Computed values

Compound, Space group, System, Functional, Remark, Electron affinity [eV], measured
In3TeSeS, "Cm, #8", "2D sheet, 3-layer", LDA, doubtful, 4.8, -
Si-III, -, "(110) slab, 9.4 Å thick hydrogen-passivated film", PBEsol, -, 4.0, -
Sr2MgB2S6, "C2/m, #12", "(100) slab, film thickness 14.5 Å", HSE06@PBE, -, 2.6, -
monoclinic LaTaO4, P21/c, "(001) surface, 11.5 Å film", revPBE, -, 1.6, -
HfGeO4, "Cmmm, #65", "(100) slab, film thickness 9.8 Å", PBE, -, 7.1, -
Sn3SeTe2, "P-3m1, #164", "(10-10) slab, film thickness 11.3 Å", PBEsol, -, 4.3, -
Ge6SiC, "P3m1, #156", "(11-20) slab, film thickness 9.6 Å", PBE, -, 4.4, -
TiO2, "Pnma, #62", "(010) slab, film thickness 7.5 Å", PBE, -, 4.6, TiO2 (phase not stated): electron affinity 4 eV
stishovite (SiO2), P42/mnm, "(110) surface, 8.9 Å film", PBE, -, 4.1, SiO2 (phase not stated): electron affinity 0.9 eV
In2TeSe, "R3m, #160", "2D sheet, layer number N = 1", PBEsol+D3, doubtful, 4.3, -
Sb2Se3, "Pnma, #62", "2D sheet, 2-layer", r2SCAN+D4, -, 4.2, Sb2Se3 (Pnma): electron affinity 4.15 eV
GeSb2Te4, R3m, "sheet, 2 layers", r²SCAN, doubtful, 5.1, -
Pt3Se2S4, -, 2D sheet, PBE, -, 4.5, -
Li2HCl, "R-3m, #166", "(10-10) slab, film thickness 4.8 Å", PBEsol, -, 2.1, -
SiGe, Imm2, "(110) surface, 10.3 Å film, hydrogen-capped", LDA, -, 3.9, -
Mg3ZnO4, "R-3m, #166", "(11-20) slab, film thickness 6.0 Å", vdW-DF-C09, -, 3.1, -